* Mn3PaO6 in P1: r²SCAN+U E(VB) − E(VB−1) in the spin channel of the valence-band maximum 0.02 eV
* NaCo3(HAsO4)2(AsO4) in C2/c: r²SCAN+U E(VB) − E(VB−1) in the spin channel of the valence-band maximum 0.00 eV
* SrGdCuTe3 in Cmcm: r²SCAN+rVV10 E(VB) − E(VB−1) in the spin channel of the valence-band maximum 0.00 eV
* Sr3CaV4O12 in Cm: r²SCAN+U E(VB) − E(VB−1) in the spin channel of the valence-band maximum 0.03 eV
* ZnMnO2 in I-42d: r²SCAN+U E(VB) − E(VB−1) in the spin channel of the valence-band maximum 0.00 eV
* RbAgNiCl6 in P312: r²SCAN+U+rVV10 E(VB) − E(VB−1) in the spin channel of the valence-band maximum 0.00 eV
* Ca2HfMoO6 in P2_1/c: r²SCAN+U E(VB) − E(VB−1) in the spin channel of the valence-band maximum 0.00 eV
* MgCrPuO6 in P2_1/c: DFT (r2SCAN) E(VB) − E(VB−1) in the spin channel of the valence-band maximum 0.00 eV
* CaNiVO(PO4)2 in Pnma: r²SCAN+U E(VB) − E(VB−1) in the spin channel of the valence-band maximum 0.00 eV
* CuZnP2O7 in C2: DFT (r2SCAN) E(VB) − E(VB−1) in the spin channel of the valence-band maximum 0.23 eV
* TiTaO4 in P2_1/c: r²SCAN+U E(VB) − E(VB−1) in the spin channel of the valence-band maximum 0.00 eV
* MnPaP2N6 in C2/c: DFT (r2SCAN) E(VB) − E(VB−1) in the spin channel of the valence-band maximum 1.26 eV
* AlTiO3 in P1: r²SCAN+U E(VB) − E(VB−1) in the spin channel of the valence-band maximum 0.03 eV
* Tl2PbPaBr8 in P2/m: r²SCAN+rVV10 E(VB) − E(VB−1) in the spin channel of the valence-band maximum 1.16 eV, absolute VBM↑–VBM↓ separation 1.17 eV
* Fe2PaVO8 in I-4m2: r²SCAN+U E(VB) − E(VB−1) in the spin channel of the valence-band maximum 0.00 eV
* Gd2NF3 in Ibam: DFT (r2SCAN) E(VB) − E(VB−1) in the spin channel of the valence-band maximum 0.69 eV
* Co3CrSe4 in P-43m: DFT (r2SCAN) E(VB) − E(VB−1) in the spin channel of the valence-band maximum 0.06 eV
* Li4FeAsO6 in C2: r²SCAN+U E(VB) − E(VB−1) in the spin channel of the valence-band maximum 0.04 eV
* KCaUCl6 in P-31c: r²SCAN+U E(VB) − E(VB−1) in the spin channel of the valence-band maximum 0.00 eV
* 6H-perovskite Ba3NdRu2O9 in P6_3/mmc: DFT (r2SCAN) E(VB) − E(VB−1) in the spin channel of the valence-band maximum 0.00 eV
* Mn2O3F in Amm2: r²SCAN+U E(VB) − E(VB−1) in the spin channel of the valence-band maximum 0.62 eV
* Ba3GdRu2O9 in P6_3/mmc: DFT (r2SCAN) E(VB) − E(VB−1) in the spin channel of the valence-band maximum 0.00 eV
* Cs3CdMn2Cl9 in P-3m1: r²SCAN+U+rVV10 E(VB) − E(VB−1) in the spin channel of the valence-band maximum 0.00 eV
* Mg2TcO4 in Imm2: DFT (r2SCAN) E(VB) − E(VB−1) in the spin channel of the valence-band maximum 0.24 eV
* K2NpGeSe4 in P2/m: r²SCAN+rVV10 E(VB) − E(VB−1) in the spin channel of the valence-band maximum 0.20 eV
* Na2Mn(NH2)4 in P2_1/c: DFT (r2SCAN) E(VB) − E(VB−1) in the spin channel of the valence-band maximum 0.00 eV
* La2FeN3 in Immm: DFT (r2SCAN) E(VB) − E(VB−1) in the spin channel of the valence-band maximum 0.13 eV
* Y2CuO4 in I4/mmm: DFT (r2SCAN) E(VB) − E(VB−1) in the spin channel of the valence-band maximum 0.77 eV
* alpha-MnSO4: r²SCAN+U E(VB) − E(VB−1) in the spin channel of the valence-band maximum 0.04 eV
* Rb2TcBr4Cl2 in I4/mmm: r²SCAN+rVV10 E(VB) − E(VB−1) in the spin channel of the valence-band maximum 0.00 eV
* Ti2Br3Cl3 in Pm: r²SCAN+U+rVV10 E(VB) − E(VB−1) in the spin channel of the valence-band maximum 0.00 eV
* Li3MnCl6 in P2_1/c: r²SCAN+U E(VB) − E(VB−1) in the spin channel of the valence-band maximum 0.31 eV